Calculated properties

We ran hybrid DFT (HSE06) on the Sc-C pair (Sc_Si–C_i) in 4H-silicon carbide (4H polytype, charge 0, spin 1/2, on the quasi-cubic site of Si, about Cs symmetry, nucleus: C with 3 Si at 1.81 to 1.83 Å and 1 Sc at 2.11 Å, 3.03 Å from the atom with the most spin) and found that its ¹³C Fermi contact term a is 5.96 MHz, its ¹³C anisotropic hyperfine parameter b (A∥ = a + 2b) is 3.71 MHz, its Voronoi spin population of the atom is 0.034 electrons, its net s-electron spin within the atom's projector augmented-wave sphere is 0.001 electrons and its p-orbital spin population in the atom's PAW sphere is 0.016 electrons.
When a Ga atom (bonded to 5 O; 3.58 Å from the defect) at interstitial H (charge -1; as H on metal; nearest metals In at 1.9 Å, In at 2.3 Å, Ga at 3.0 Å, Ga at 3.1 Å and In at 3.2 Å) in amorphous In-Ga oxide (In:Ga = 2:1) is calculated with HSE06 on r2SCAN geometries (remark: such values missed their lab check; a learned potential made the glass; usually not the lowest form at this charge), the ⁷¹Ga C_Q is 14.4 MHz.
When the gas-phase ion-pair formation e⁻ + Mg(tBu)2 → Mg(tBu)⁻ + tBu⁺ + e⁻ is calculated with r2SCAN-D4//ωB97X-D3(BJ) (remark: not checked against measurements), the 0 K thermochemical limit for the reaction is 7.46 eV.
When the Si(SiH3)3-SiH3 silicon model cluster with its Si-Si bond oxidized by H2O2 + F⁻ in aqueous solution (+3 explicit H2O, [preassociated etchant] = 1 M, stepwise oxidation) is calculated with ωB97M-V/C-PCM//B3LYP-D4 (remark: this method missed its lab check; no saddle was found, so a constrained structure stands in for it), the free energy ΔG at 25 °C of the first activated complex, in which Si-F forms as Si-Si breaks, taking the separated reactants as zero is 58.8 kJ/mol.
We ran ωB97M-V/C-PCM//B3LYP-D4 on the aqueous cleavage of the Si-N bond of Si(CH3)3-NHSiH3 (a cluster model of SiCN) by HF with H3PO4 (3 further explicit waters, etchant at 1 mol/L, its parts already together, direct path with no adduct) (remark: this method missed its lab check) and found that its free energy of the pre-reaction complex with respect to the isolated reactants at 25 °C is 9.1 kJ/mol, its relative free energy of the TS (Si-F formation, Si-N cleavage and H transfer, separated reactants = 0, 25 °C) is 51.4 kJ/mol and its G_rel of the product complex (25 °C, reference: infinitely separated reactants) is -36.9 kJ/mol.
When one Ne atom on free-standing graphene with a trivacancy (permeation TS) is calculated with HSE06-D3(BJ) on r2SCAN+rVV10 geometries (remark: the spin state depends on the k-mesh), the magnetic moment from the integrated net spin density is 0.00 Bohr magnetons, the largest antiparallel atomic moment, magnitude in the PAW sphere is 0.14 Bohr magnetons and the largest absolute atomic moment inside the PAW augmentation sphere is 0.59 Bohr magnetons.
We ran PBEsol + non-self-consistent spin-orbit coupling on rescaled r2SCAN geometries on a free-standing 0.42 nm thick (110) film of OsSi (Pm-3m) (2 atomic layers, 300 K, current along [1-10]) (remark: not checked against measurements) and found that its ballistic-limit G/W is 4.62 G₀/nm, its Sharvin conductance per unit area is 0.862 ×10¹⁵ S/m², its (G_bal/A)/(G_bal/A)_bulk is 2.52 and its CRTA conductivity divided by the bulk value at identical τ is 1.28.
When Mn on Ga's site next to P on N's site in wurtzite GaN (P63mc) (charge 0, spin 2, about C3v symmetry, nucleus: Ga with 3 N at 1.93 to 1.94 Å and 1 P at 2.24 Å, 3.74 Å from the atom with the most spin, mean of 3 alike) is calculated with PBEsol on HSE06 geometries (remark: the isotropic part lacks core polarization), the ⁶⁹Ga isotropic hyperfine coupling is 15.1 MHz and the dipolar hyperfine coupling T(⁶⁹Ga) (A∥ = A_iso + 2T) is 1.59 MHz.
When Sb substituting for Si at the coincidence interface of tetragonal WSi2(110) with N-terminated TiN(111) (one solute atom per 0.71 nm², matched at 4:9 surface cells, rotated by 0.2°, TiN strained by 1.2% and 0.4%) is calculated with DFT (r2SCAN) (remark: not checked against measurements; an idealized interface, with no sites tried inside the TiN; the fracture surfaces are metastable), the E_seg^FS, substitutional solute from bulk WSi2 to the WSi2 fracture surface (negative = bound) is -3.83 eV.
We ran a mean-field microkinetic model on r2SCAN+rVV10//rev-vdW-DF2 (worse than guessing on published processes) on thermal ALD of ZrSi2 on Si-terminated ZrSi2(021) (setting with c < a < b) by sequential exposure to ZrBr4 and then Si3H8 (doses: 10 Pa for 2 s then 100 Pa for 10 s, with 5 s purges) (remark: this model missed its lab check; some by-products' volatility is assumed; no growth of ZrSi2; that may be false, as this functional puts deposition too far uphill) and found that its net Si atom uptake per ALD cycle at 400 °C is 0.058 atoms/nm² and its net Zr atom uptake per ALD cycle at 400 °C is 0.029 atoms/nm².
When the reaction SiH2Cl2(g) → SiHCl2* + H* (dissociative adsorption; SiHCl2 goes to the Ge atom and H to the Ga atom) at the two atoms of one dimer (bare Ge and bare Ga) on clean Ge(001)-(2×1) (2.56 nm² supercell) is calculated with HSE06-D3(BJ)//r2SCAN+rVV10 (remark: r2SCAN+rVV10 missed its lab check on barriers; a lower path may exist), the activation barrier relative to the adsorbed state is 0.85 eV, the energy of the transition state above the separated reactants is 0.08 eV, the backward reaction barrier is 1.37 eV and the effective energy barrier (largest climb from any state to any later state on the path) is 0.85 eV.
We ran DFT (r2SCAN) on an O atom (bonded to 3 In and 1 Zn; 3.33 Å from the defect) at an O vacancy with one H 3.8 Å away (charge -1; as H on metal; the missing O was bonded to 3 In and 1 Zn; the metals nearest to the vacant site are Zn at 1.8 Å, In at 1.8 Å, In at 2.2 Å, Zn at 2.9 Å and In at 3.2 Å) in amorphous In-Zn oxide (In:Zn = 2:1) (remark: not checked against measurements; a learned potential made the glass; it may ionize in a larger cell; metals trap two of the electrons, and in HSE06 such forms are almost never as stable as charge +1; without the cell's charged background, about 0.2 eV higher per unit of positive charge; with the core hole its sign may differ) and found that its O 1s binding energy shift without final-state effects, relative to the O average in the defect-free film is 0.07 eV and its ΔEB(O 1s, initial state) with respect to the same site in the defect-free cell is 0.12 eV.